We ran DFT (PBE) on alpha-quartz SiO₂ ((0001) biaxial strain, ε = -4.5%) and found that its E_strain is 15.06 meV/atom and its mean in-plane stress (negative in compression) is -4.590 GPa.